Simulation summary

Sr2SF2 (P-3m1) by hybrid DFT (HSE06) → calculated lowest direct bandgap 4.64 eV
Nd$_{2}$TiO$_{2}$Se$_{3}$ (C222$_{1}$) by hybrid DFT (HSE06) (remark: 4f levels left out) → calculated lowest direct bandgap 1.17 eV
CsHg5Cl11 (C2/m) by hybrid DFT (HSE06) → calculated lowest direct bandgap 4.18 eV
NaAgH2S2 (P3m1) by hybrid DFT (HSE06) → calculated lowest direct bandgap 2.13 eV
CsSnH$_{2}$F$_{3}$ (C2/m) by r2SCAN+rVV10 → calculated lowest direct bandgap 5.81 eV
RbNa2CuCl4 (Cmcm) by hybrid DFT (HSE06) → calculated lowest direct bandgap 4.18 eV
GaBr$_{3}$ (gallium bromide) (P2$_{1}$/c) by HSE06+D3 → calculated lowest direct bandgap 4.48 eV, D$_{calc}$ 4.09 g/cm³, formation energy with respect to competing phases -181 meV/atom; vs lab value: GaBr3 (orthorhombic): density = 3.69 g/cm³ (298 K)
TiPN$_{3}$ (Pmc2$_{1}$) by DFT (r2SCAN) → calculated lowest direct bandgap 1.48 eV